Simulation summary

[RPBE//rev-vdW-DF2] reaction Ru(acac)2(CO)2* → Ru(acac)2(CO)* + CO* on Ru(0001) precovered with 1.3 acac per nm², 1.59 nm² cell, acac: acetylacetonate: E_TS(covered) − E_TS(clean), both relative to the gas phase = 0.70 eV
[r²SCAN+rVV10] acetic acid adsorbed on aminated monoclinic HfO2(001), with 3.8 bridging NH2 and 3.8 bridging OH per nm², coverage 0.95 per nm², intact (remark: the surface is metastable, as it has a lower form; at best metastable, as a reacted form is lower in r2SCAN+rVV10; a bond of the surface opens): energy cost of deforming the surface to its adsorbed geometry = 2.54 eV, E(adsorbate in adsorbed geometry) − E(relaxed free adsorbate) = 2.81 eV, adsorbate-surface interaction energy relative to the deformed fragments = -6.54 eV, adsorption energy contribution from nonlocal vdW correlation = -0.35 eV
[HSE06 (partly with r²SCAN force constants) + T-matrix and Boltzmann transport] zinc-blende GeSi, aluminum interstitial, ordered structure, +1 charge state, defect concentration 1×10²⁰ cm⁻³, electron-phonon scattering neglected (remark: the same calculation in r2SCAN missed its lab check on dopants that give free carriers; from a small supercell, whose images affect the defect strongly; the real, disordered material conducts heat much less well): κ_lat at 300 K with defect-induced IFC changes alone (defect mass set to zero) = 83.8 W/(m·K)
[PBE0-D3(BJ)/SMD//B3LYP-D4 with 12 explicit outer waters] solution-phase equilibrium H3SiO4⁻ + [Zn(H2O)6]²⁺ ⇌ [Zn(H3SiO4)(H2O)5]⁺ + H2O (solvent: water), ligand, in any protonation state: silicate (remark: the same calculation in ωB97M-V/SMD missed its lab check; the method's mean absolute error on like measurements is 2.2 log units): log10 of the complex formation constant at 25 °C = 3.2
[r²SCAN-D4//ωB97X-D3(BJ)] gaseous Ru(NH2)⁻, triplet, anion of: amidoruthenium (remark: the singlet is spin-contaminated, so the true gap is probably about twice this; a ground state's spin is unsure): electronic energy of the singlet state with respect to the triplet state = 0.40 eV
[LAK on r²SCAN geometries] amorphous InGaZnO4, Ga atom (bonded to 4 O; 3.84 Å from the defect) at an O vacancy holding one H (charge +1; as H on metal; the missing O was bonded to 1 Ga and 2 Zn; nearest metals Zn at 1.8 Å, Zn at 2.6 Å, Ga at 3.5 Å, Zn at 3.6 Å and Zn at 3.6 Å) (remark: such values missed their lab check; a learned potential made the glass; includes a lasting rearrangement of the glass): ⁷¹Ga NMR quadrupolar coupling parameter C_Q = -15.6 MHz
[transition-state theory on RPBE//r²SCAN+rVV10] Si(100)-(2×1):F with one F on each dimer atom, etch step (*Si)SiF3 + HF(g) → *SiH + SiF4(g) (HF breaking the last Si-Si back bond; once the site has reacted with 2 F2), periodic surface cell, 1.18 nm² in area (remark: r2SCAN+rVV10 missed its lab check on barriers): base-10 logarithm of the forward rate per unoccupied site in s⁻¹, from the gas at 1 Torr, 25 °C = -26.3, base-10 logarithm of the forward rate per unoccupied site in s⁻¹, from the gas at 1 Torr, 250 °C = -14.0, base-10 logarithm of the forward rate per unoccupied site in s⁻¹, from the gas at 1 Torr, 600 °C = -7.3
[LAK on r²SCAN geometries] amorphous multicomponent oxide with In, Ga and Zn cations in a mole ratio of 1:1:2, Ga atom (bonded to 4 O; 2.53 Å from the defect) at interstitial H (charge -1; as H on metal; nearest metals Zn at 1.7 Å, Zn at 1.7 Å, Ga at 2.5 Å, Zn at 3.0 Å and Ga at 3.2 Å) (remark: such values missed their lab check; a learned potential made the glass; usually not the lowest form at this charge): ⁷¹Ga NMR quadrupolar coupling parameter C_Q = -25.4 MHz
[ωB97M-V/SMD//B3LYP-D4] aqueous-phase Si–O bond cleavage by H2O, aided by H3PO4, in the SiO_xN_y model cluster SiF3-OSi(NH2)3, 3 additional explicit H₂O, etchant at 1 mol L⁻¹, associative reaction path (remark: this method missed its lab check): Gibbs energy change from the isolated reactants to the fifth transition state (H transfer) at 25 °C = 9.0 kJ/mol, ΔG(INT5, adduct) at 25 °C relative to separated reactants = 0.7 kJ/mol, Gibbs energy of the sixth activated complex (Si-O cleavage) minus the summed Gibbs energies of the isolated reactants at 25 °C = 8.1 kJ/mol, Gibbs energy ΔG of the post-reactive complex relative to the reactants at infinite separation (25 °C) = -13.5 kJ/mol
[LC-ωPBE-D3(BJ)/SMD//B3LYP-D4] the aqueous cleavage of the In-P bond of In(OH)2(H2O)-PH2 (a cluster model of InP) by OH⁻, 3 further explicit waters, etchant at 1 mol/L, an alternative to the lowest path found, hydrolysis (remark: this method missed its lab check; the metal has fewer neighbors than in many solids, so may react far more easily than its film; the metal may hold too few waters; ωB97M-V's barriers on metals are below measured ones): largest free energy barrier at 25 °C measured from the reactants or any preceding minimum = 103.1 kJ/mol
[scalar-relativistic r²SCAN] isolated neutral P–Mn atom pair, lowest-energy state found, μ > 0 for Mn(δ+) polarity: permanent dipole moment (PDM) at R = 1.1 Å = -1.44 D, permanent dipole moment (PDM) at R = 1.2 Å = -0.37 D, permanent dipole moment (PDM) at R = 1.3 Å = 0.78 D, permanent dipole moment (PDM) at R = 1.4 Å = 0.57 D, permanent dipole moment (PDM) at R = 1.5 Å = 1.84 D, permanent dipole moment (PDM) at R = 1.6 Å = 2.32 D
[PBEsol + Boltzmann transport with a constant mean free path] Be4B (P4/nmm), r2SCAN structure (remark: not checked against measurements): orbital magnetoresistance with the field perpendicular to the current (three-axis average, field × mean free path = 100 T nm) = 0.23 %, orbital magnetoresistance with the field perpendicular to the current (three-axis average, field × mean free path = 1000 T nm) = 12 %, longitudinal orbital MR ratio [ρ(B) − ρ(0)]/ρ(0) at Bℓ = 100 T nm, three-axis mean = 0.087 %, longitudinal orbital MR ratio [ρ(B) − ρ(0)]/ρ(0) at Bℓ = 1000 T nm, three-axis mean = 4.5 %
[ωB97M-V//r²SCAN+rVV10] (3-dimethylaminopropyl)dimethylindium adsorbed on bare β-Ga2O3(010), coverage 0.73 per nm², reacted: split into InC6H15N (on Ga and O) and CH3 (on Ga), 1 In-C bond opened (remark: not checked against measurements; the surface is metastable, as it has a lower form; other products may be lower): adsorption energy with surface reaction, referenced to the gas-phase molecule (exothermic negative) = -3.63 eV
[r²SCAN with a full core hole] amorphous In-Ga-Zn oxide (In:Ga:Zn = 5:1:3), O atom (neighbours In at 2.10 Å (which has 5 O), In at 2.11 Å (6 O), In at 2.15 Å (6 O)), defect-free, quenched sample 1, 1 eV broadening, energy scale calibrated to ZnO's measured peak (remark: not checked against measurements; a learned potential made the glass): O K-edge XAS peak cross-section (1st of 4 peaks) = 0.93 Mb, O K-edge XAS intensity at the top of peak 2 of 4 (as a cross section) = 0.76 Mb, absolute height of the 3rd of 4 oxygen K-edge absorption peaks = 0.86 Mb, O K-edge XAS peak cross-section (peak 4 of 4) = 0.41 Mb
[HSE06 on r²SCAN geometries] amorphous multicomponent oxide with In, Ga and Zn cations in a mole ratio of 2:1:3, O atom (bonded to 3 In and 1 Zn; 3.68 Å from the defect) at an O vacancy holding one H (charge +1; as H on metal; the missing O was bonded to 1 In, 2 Ga and 1 Zn; nearest metals Ga at 1.8 Å, Zn at 2.0 Å, Ga at 2.3 Å, In at 2.6 Å and In at 3.3 Å) (remark: such values missed their lab check; a learned potential made the glass): ¹⁷O QCC (C_Q) = 3.05 MHz
[r2SCAN] Σ73 (11 5 0)[001] symmetric tilt grain boundary in bcc W: r_void,max (void center to nearest nucleus) = 2.18 Å